Simulation summary

| Crystal | Symmetry | System | Theory | Remark | Result |
|---|---|---|---|---|---|
| K₂NaCl₃ | P-3m1, no. 164 | point defect Pb_Na, substituted fraction x = 1/4 | PBEsol | - | total spin moment ms of the cell 1 μB; maximum site-projected spin moment 0.191 μB |
| Cu2ZnSnSe4 | I-42m | Ni substituting for Cu, 1 in 8 | SCAN | doubtful: the moment doesn't fit the electron count, so bands are partly filled on this k-mesh | total spin moment ms of the cell 1.37 μB; maximum site-projected spin moment 0.969 μB |
| CdCl2-type nickel diiodide | - | neutral point defect Liᵢ, supercell size: 24 atoms | vdW-DF-cx | doubtful | total spin moment ms of the cell 0.000 μB; maximum site-projected spin moment 1.170 μB |
| TiNI (titanium nitride iodide) | - | point defect S_N in a sheet, substituted fraction x = 1/8 | PBEsol | doubtful | total spin moment ms of the cell 0.492 μB; maximum site-projected spin moment 0.047 μB |
| LaYAl2O6 | R32 | Pb substituting for Al, 1 in 8 | PBEsol | - | total spin moment ms of the cell 0.999 μB; maximum site-projected spin moment 0.266 μB |
| Rb₃NbO₈ | I-42m, no. 121 | point defect P_O (site 1 of 2), substituted fraction x = 1/16 | r²SCAN | - | total spin moment ms of the cell 1 μB; maximum site-projected spin moment 0.320 μB |
| GeSb₂Se₂Te₂ | - | point defect I_Te (3-fold site) in a sheet, substituted fraction x = 1/8 | PBE | doubtful: the moment doesn't fit the electron count, so bands are partly filled on this k-mesh | total spin moment ms of the cell 0.547 μB; maximum site-projected spin moment 0.024 μB |
| GeSi₂N₄ | Pm, no. 6 | neutral point defect V_N (site 4 of 8), supercell size: 28 atoms | LDA | doubtful | total spin moment ms of the cell 0.469 μB; maximum site-projected spin moment 0.069 μB |
| HfZrO₄ (hafnium zirconate) | Cmmm, no. 65 | neutral point defect V_Zr, supercell size: 24 atoms | PBEsol | doubtful: the moment doesn't fit the electron count, so bands are partly filled on this k-mesh | total spin moment ms of the cell 2.333 μB; maximum site-projected spin moment 0.270 μB |
| BN (boron nitride) | Cmc2₁, no. 36 | neutral point defect V_B, +1% biaxial strain in the (11-20) plane, 32-atom supercell | PBEsol | - | total spin moment ms of the cell 2.981 μB; maximum site-projected spin moment 0.424 μB |
| HgTiN₂ | P3m1, no. 156 | point defect Si_N (4-fold site), substituted fraction x = 1/18 | PBE | - | total spin moment ms of the cell 0.999 μB; maximum site-projected spin moment 0.106 μB |
| Rb3NaMg4F12 | Im-3m | neutral H interstitial, 40-atom cell | PBE+U+D3 | - | total spin moment ms of the cell 1 μB; maximum site-projected spin moment 0.656 μB |
| GaAlO3 | R32 | F substituting for O (site 2 of 2), 16.7% F | r²SCAN | - | total spin moment ms of the cell 0.924 μB; maximum site-projected spin moment 0.417 μB |
| Sc₂AlN₃ | P2₁/m, no. 11 | point defect Zn_Al, substituted fraction x = 1/4 | HSE06 | doubtful | total spin moment ms of the cell 0.000 μB; maximum site-projected spin moment 0.000 μB |
| HfZrSi₂O₈ | I-4m2, no. 119 | point defect Bi_Si (site 1 of 2), substituted fraction x = 1/6 | PBE | - | total spin moment ms of the cell 1 μB; maximum site-projected spin moment 0.314 μB |
| Y₃Sc₂InN₆ | P2/m, no. 10 | neutral point defect V_Sc, supercell size: 24 atoms | LDA | doubtful: the moment doesn't fit the electron count, so bands are partly filled on this k-mesh | total spin moment ms of the cell 2.228 μB; maximum site-projected spin moment 0.325 μB |
| ScAlGa₂N₄ | R3m, no. 160 | neutral point defect V_Ga (site 2 of 2), +0.8% biaxial strain in the (0001) plane, 32-atom supercell | PBEsol | doubtful: the moment doesn't fit the electron count, so bands are partly filled on this k-mesh | total spin moment ms of the cell 1.63 μB; maximum site-projected spin moment 0.120 μB |
| Al2NP | P3m1 | neutral Al vacancy (4-fold site), 36-atom cell | PBE | doubtful: the moment doesn't fit the electron count, so bands are partly filled on this k-mesh | total spin moment ms of the cell 0.842 μB; maximum site-projected spin moment 0.096 μB |
| GaAl₅N₆ | P31m, no. 157 | point defect Si_N (site 2 of 3), substituted fraction x = 1/18 | PBEsol | - | total spin moment ms of the cell 0.999 μB; maximum site-projected spin moment 0.210 μB |
| α-Al2O3 | R-3c | V substituting for Al, 1 in 16 | PBE+U | - | total spin moment ms of the cell 2 μB; maximum site-projected spin moment 1.839 μB |
| Ge₃Si₃N₈ | R3, no. 146 | point defect Al_Ge, substituted fraction x = 1/6 | LDA | doubtful | total spin moment ms of the cell 1 μB |
| Ni₃Sn | P6₃/mmc, no. 194 | neutral point defect V_Sn, supercell size: 24 atoms | PBEsol | doubtful | total spin moment ms of the cell 0.544 μB |
| RbCuO | I4/mmm, no. 139 | point defect N_O, dopant: N, 25% | PBEsol | - | total spin moment ms of the cell 1 μB; maximum site-projected spin moment 0.326 μB |
| MgZnO₂ | Cm, no. 8 | point defect N_O (site 5 of 6), dopant: N, 5.56% | LDA | - | total spin moment ms of the cell 1 μB; maximum site-projected spin moment 0.715 μB |